First-principles data

MgZnGeSe4 (I-4); PET-MAD-S 1.6 (machine-learned potential); formation energy per atom -0.78 eV atom⁻¹
monoclinic In$_{2}$AlGaSbAs$_{3}$ (Cm); DFT (r2SCAN); formation energy per atom -0.38 eV atom⁻¹
rhombohedral HfNb$_{3}$Se$_{6}$ (R-3); MACE-MPA-0 (machine-learned potential); bulk elastic modulus 45 GPa
tetragonal NbRhIr$_{2}$ (P4/mmm); DFT (r2SCAN); mean atomic volume 14.7 Å3/atom
Ge6SSeTe4 (P3m1), (0001) biaxial strain, ε = -1%; rVV10; mean atomic volume 27.0 Å3/atom
monoclinic SrAgIn (C2/m); hybrid DFT (HSE06); calculated E$_{g}$ 0.00 eV
trigonal Sc$_{2}$HfPt$_{2}$ (P-3m1); DFT (r2SCAN); intrinsic resistivity at 300 K 33.3 μΩ cm
triclinic Sc$_{4}$Al$_{3}$GaO$_{12}$ (P-1); DD-RSH-CAM; calculated E$_{g}$ 8.45 eV